Simulation summary

gas-phase dissociative electron attachment e⁻ + GeMe3(CF3) → GeMe2(CF3) + CH3⁻ by ωB97M-V//ωB97X-D3(BJ) (remark: not checked against measurements) → thermochemical onset at 0 K 3.43 eV
amorphous mixed oxide of indium, gallium and zinc in the atomic proportions 1:4:1, O atom (bonded to 1 In and 2 Ga; 3.13 Å from the defect) at an O vacancy holding one H (charge +1; as H on metal; the missing O was bonded to 1 In and 2 Ga; nearest metals Zn at 2.0 Å, In at 2.3 Å, Ga at 2.7 Å, Ga at 3.1 Å and Ga at 3.4 Å) by r2SCAN meta-GGA (remark: such values missed their lab check; a learned potential made the glass; includes a lasting rearrangement of the glass) → C_Q(¹⁷O) 3.78 MHz, asymmetry η<sub>Q</sub> of the quadrupole coupling tensor 0.72
the gas-phase dissociative electron attachment e⁻ + SnFI2 → SnFI + I⁻ by ωB97M-V//ωB97X-D3(BJ) (remark: not checked against measurements) → thermochemical onset at 0 K -2.17 eV
reaction GeOBr(g) → GeBr(g) + O(g) by r²SCAN-D4//ωB97X-D3(BJ) (remark: not checked against measurements) → dissociation energy at 0 K 4.32 eV
gas-phase reaction YCp3(thf) → YCp3 + THF, thf: tetrahydrofuran by PBE0-D3(BJ) → r(Y-O), leaving ligand, reactant geometry 2.497 Å, sum of Wiberg-Mayer bond orders to the leaving ligand 0.26, relaxed force constant of the cleaved bond, before cleavage 46 N/m, Σq_Bader over the atoms of the leaving ligand, reactant state 0.02 e, unrelaxed electronic dissociation energy 89 kJ/mol
Si-N cleavage reaction in the SiN_x wet etch by aqueous HCl (model cluster Si(NH<sub>2</sub>)<sub>2</sub>(OH)-NHSiH<sub>3</sub>), associative alternative to the most favorable pathway found, 1 M etchant as a preformed complex, 3 added explicit waters by ωB97M-V/SMD//B3LYP-D4 (remark: this method missed its lab check; ωB97M-V's Si-N barriers are far below those from measured etch rates) → ΔG‡ at 25 °C (maximum rise in G from the reactants or any prior minimum) 105.4 kJ/mol
splitting of chemisorbed AlCl₂F into adsorbed AlCl₂ and a fluorine adatom on Al-terminated Al₃Ti(110) by harmonic transition-state theory on r²SCAN+rVV10//rev-vdW-DF2 (remark: the same calculation in rev-vdW-DF2 missed its lab check on barriers) → log10 k<sub>fwd</sub> (s⁻¹) at 200 °C 5.8, log10 k<sub>fwd</sub> (s⁻¹) at 300 °C 7.1, log10 k<sub>fwd</sub> (s⁻¹) at 400 °C 8.0, log10 of the reverse rate constant in s⁻¹ at 300 °C, per site at unit coverages 10.9, base-10 logarithm of the reactive sticking coefficient at 300 °C 0.0
gaseous SeF2⁻, doublet, anion of: selenium difluoride by ωB97X-D3(BJ) → zero-point energy 0.061 eV
SiMe4 adsorbed on amorphous SiO2 with 4.1 OH per nm², molecularly adsorbed at 0.69 per nm² by r²SCAN+rVV10 (remark: this method missed its lab check; one small patch, and a learned potential made the glass; the surface is metastable, as it has a lower form) → ΔE<sub>ads</sub> (negative means binding) -0.63 eV
a Ga dangling bond (backed by two As and one O) near the interface of Al2O3 on Ga-terminated GaAs(001), 0.5 Å into the GaAs from interface 2, the lower cation-terminated (001) face of GaAs against Al2O3, total charge 0, reaction: Ga• + H2 → Ga-H + H by r2SCAN meta-GGA (remark: one path at one site in one model; the released atom ends up bonded, not free; not checked against measurements) → E<sub>IS</sub> relative to neutral DB + H<sub>2</sub>(g) 0.26 eV, ΔE<sub>TS</sub> vs. DB⁰ + H<sub>2</sub>(g) 0.85 eV, final-state energy relative to the isolated neutral dangling bond and gas-phase H<sub>2</sub> 0.34 eV, ΔE<sub>rxn</sub> (separated reactants → separated products) 1.39 eV
an isolated pair of neutral Ti and Ta atoms, lowest electronic state found, classical scattering by the repulsive part of the potential, Ta striking Ti at rest, by laboratory energy by scalar-relativistic r²SCAN (remark: not checked against measurements) → nuclear stopping cross section at 478 eV 625 eV Å², nuclear stopping cross section at 1434 eV 1220 eV Å², nuclear stopping cross section at 4780 eV 2320 eV Å², nuclear stopping cross section at 14341 eV 3730 eV Å²
interfacial S in the coincidence cell of Cu(111) on Ta-terminated trigonal Ta<sub>2</sub>N(0001), substitutional at the Cu site under greatest compression, 0.72 nm² per solute, 13:9 supercell matching, rotation 13.9°, in-plane strain in Ta<sub>2</sub>N of -1.2% and -1.2% by r2SCAN meta-GGA (remark: not checked against measurements; an idealized interface, with no sites tried inside the Ta2N) → impurity segregation energy with respect to the substitutional position in bulk Cu (negative = attractive) -0.80 eV
amorphous TiO2 with 4.1 OH per nm², carrying the product of O-H* + MoF6 → O-MoF5* + HF (with that O pulled off the surface in the product's settled form), H2 adsorbed, 1.46 nm² cell, gas at 10 Pa by transition-state theory on ωB97M-V//r²SCAN+rVV10 (remark: not checked against measurements; one patch of a glass that a learned potential made; the precursor's own reaction is doubtful; the reference surface relaxed to a lower form) → log10(equilibrium coverage) of the molecularly adsorbed species at 250 °C, as a fraction of sites and with reactions neglected -6.9
amorphous mixed oxide of indium, gallium and zinc in the atomic proportions 1:1:4, O atom (bonded to 2 In, 1 Ga and 1 Zn; 2.82 Å from the defect) at interstitial H (charge +1; as a hydroxyl; nearest metals Ga at 2.4 Å, Zn at 2.6 Å, In at 2.6 Å, Ga at 3.1 Å and Ga at 3.5 Å) by HSE06 on r²SCAN geometries (remark: such values missed their lab check; a learned potential made the glass) → C_Q(¹⁷O) 3.52 MHz
Os monomer on monolayer MoS<sub>2</sub> by r²SCAN+rVV10 → shortest distance to an S atom at the transition state of the lowest-barrier hop 2.26 Å, vertical distance above the clean surface's outermost atom at the saddle of the minimum-barrier hop 1.49 Å, Bader charge at the saddle point of the lowest-barrier hop 0.36 e, absolute Hirshfeld spin moment of the adatom at the saddle point of the easiest hop 1.21 μ_B
reaction Rh(CH2CHCH2)3(g) + 3/2 H2(g) → Rh(s) + 3 CH3CHCH2(g) by r²SCAN+rVV10//rev-vdW-DF2 (remark: this method missed its lab check, putting depositions too far uphill) → ΔE<sub>elec</sub> of reaction -1.99 eV, Gibbs free energy change at 200 °C for gaseous reactants and products each at 1 bar -2.63 eV, Gibbs free energy change at 300 °C for gaseous reactants and products each at 1 bar -2.81 eV, Gibbs free energy change at 400 °C for gaseous reactants and products each at 1 bar -2.98 eV
O at an interstitial site in amorphous InGaZnO<sub>4</sub> formed by cooling at 270 K/ps, at a site where it rests at charge 0 as a peroxide ion, with O bonded to Zn at 2.02 Å, Ga at 2.06 Å, and O bonded to Ga at 1.98 Å, Zn at 2.03 Å by HSE06 hybrid DFT (remark: a learned potential made the glass; not checked against measurements, and a related check on crystals missed; one site in one model; includes a lasting rearrangement of the glass) → transition level (0/−2) above E<sub>v</sub> 1.42 eV
interstitial Li in amorphous Y<sub>2</sub>Si<sub>2</sub>O<sub>7</sub>, total charge +1, E<sub>F</sub> halfway between the band edges, sample mean over cells with the metal at each cell's lowest-energy site by HSE06 on r²SCAN geometries (remark: not checked against measurements; a learned potential made the glass; the glass settled further in some cells) → incorporation energy relative to an isolated Li atom -3.95 eV
substitutional Mg at a lattice site 0.7 Å below the stepped Mo(321) surface by rev-vdW-DF2 → height of the magnesium atom over the uppermost atoms of the pristine surface -0.20 Å, Mg offset from the lattice site 0.55 Å, shortest Mg–Mo distance 2.84 Å, partial charge on Mg from Bader analysis 1.31 e, maximum host-atom displacement 0.18 Å
α-quartz germania [P3<sub>1</sub>21, no. 152], B substituting for Ge (B<sub>Ge</sub>) by r²SCAN with HSE06 band edges (remark: this method missed its lab check) → maximum stable charge state 1 e, lowest value of q among the stable charge states -1 e
free pair of neutral gallium and xenon atoms, energy: CM frame, scattering: classical, potential: repulsive part, state: lowest found by scalar-relativistic MP2 (remark: not checked against measurements) → cross section for momentum transfer at an energy of 100 eV 4.87 Å², cross section for momentum transfer at an energy of 300 eV 3.00 Å²
amorphous WO<sub>3</sub> slab with a surface OH density of 4.1 per nm², modeling the native oxide on tungsten, tricarbonyl(trimethylenemethane)ruthenium adsorbed on a full inhibitor layer of butylphosphonic acid (bound by BuPO3H2 + OH* → PC4H10O3* + H2O; 1.4 per nm²), less one molecule per cell,, slab cell with a surface area of 1.46 nm² by transition-state theory on HSE06-D3(BJ)//r²SCAN+rVV10 (remark: not checked against measurements; one patch of a glass that a learned potential made; with estimated vibrations) → activation energy of non-dissociative desorption at 250 °C (Arrhenius) 0.75 eV, log10 k<sub>des</sub> (k<sub>des</sub> in s⁻¹) for desorption of the intact molecule at 150 °C 8.6, log10 k<sub>des</sub> (k<sub>des</sub> in s⁻¹) for desorption of the intact molecule at 250 °C 10.4, log10 k<sub>des</sub> (k<sub>des</sub> in s⁻¹) for desorption of the intact molecule at 350 °C 11.5
Mn-decorated Σ9 (114)[1-10] symmetric tilt grain boundary in fcc Cu, number of solute atoms per unit GB area = 0.92 nm⁻² by r2SCAN meta-GGA (remark: this method missed its lab check; a lower structure may exist) → strongest-binding-site segregation energy, relative to the most stable site in bulk Cu (negative if bound) -0.29 eV
cubic Li<sub>2</sub>PdGa [F-43m, no. 216] by RPBE (remark: not checked against measurements) → spin-summed Fermi surface area 35.3 Å⁻², mean Fermi velocity v<sub>F</sub> 8.97 ×10⁵ m/s, DOS at E<sub>F</sub> 0.379 states/(eV atom)
clean Si(001)-(2×1) surface with a nearby P atom in the nearest equivalent top site without a bond to the reaction site, reaction AsH3(g) → AsH2* + H* (dissociative adsorption) at the two atoms of one dimer (bare Si and bare Si), lateral cell area of 2.36 nm² by r²SCAN+rVV10 (remark: not checked against measurements) → reaction energy relative to the separated reactants -2.57 eV
lone Mo adatom on the Cu-alloyed Ru(0001) surface, with Cu in 25% of top-layer sites by transition-state theory on PBEsol with r²SCAN+rVV10's prefactor (remark: not checked against measurements; the added element's arrangement is assumed) → site-to-site jump frequency per path along the easiest direction at 25 °C 3.2e-10 s⁻¹, site-to-site jump frequency per path along the easiest direction at 100 °C 8.3e-06 s⁻¹, site-to-site jump frequency per path along the easiest direction at 250 °C 0.92 s⁻¹, site-to-site jump frequency per path along the easiest direction at 400 °C 570 s⁻¹
gas-phase dissociation AlH2(vinyl)⁺ → AlH(vinyl)⁺ + H by ωB97M-V//ωB97X-D3(BJ) (remark: not checked against measurements) → E<sub>diss</sub> at 0 K 0.88 eV
amorphous In-Ga-Zn oxide (In:Ga:Zn = 3:2:1), Ga atom (bonded to 4 O; 3.15 Å from the defect) at interstitial H (charge +1; as a hydroxyl; nearest metals Ga at 2.4 Å, Ga at 2.7 Å, In at 2.8 Å, Ga at 3.1 Å and Ga at 3.4 Å) by HSE06 on r²SCAN geometries (remark: such values missed their lab check; a learned potential made the glass) → gallium-71 quadrupolar coupling C_Q 12.8 MHz
gas-phase reaction MoOF4 + SiH4 → Mo(O)HF3 + SiH3F by PBE0-D3(BJ) (remark: not checked against measurements) → reaction enthalpy at 298 K -1.2 kJ/mol, ΔrS(298 K, 1 bar) 29 J/(mol K)
free pair of neutral tungsten and lead atoms, minimum-energy electronic state among those found by scalar-relativistic r²SCAN → energy of the next electron configuration found above the lowest at 0.45 Å separation 0.44 eV, energy of the next electron configuration found above the lowest at 0.9 Å separation 0.88 eV, energy of the next electron configuration found above the lowest at 1 Å separation 0.60 eV, energy of the next electron configuration found above the lowest at 1.1 Å separation 0.34 eV, energy of the next electron configuration found above the lowest at 1.2 Å separation 0.04 eV, energy of the next electron configuration found above the lowest at 1.3 Å separation 0.84 eV
aqueous reaction with reactants HF and Si(OH)<sub>2</sub>(NH<sub>2</sub>)(NHSiH<sub>3</sub>) and products SiH<sub>3</sub>(NH<sub>2</sub>) and SiF(OH)<sub>2</sub>(NH<sub>2</sub>), 1 mol dm⁻³ in pure water, undissociated forms, no explicit solvent by r²SCAN-D4/SMD//B3LYP-D4 (remark: checked against only a few measurements; the continuum hydrates HF too weakly) → free energy of reaction ΔG<sub>r</sub> (T = 25 °C) -81.1 kJ/mol
monoclinic HZO [Pc, no. 7], O vacancy (V<sub>O</sub>), on the O sublattice with 2 Hf and 1 Zr neighbours, average bond length 2.11 Å, total magnetization 0 μB for q = +2 and 1 μB for q = +1 by DD-r²SCAN (remark: such values missed their lab check) → photoluminescence linewidth at 0 K for recombination of a conduction-band electron with the defect in charge state +2 0.50 eV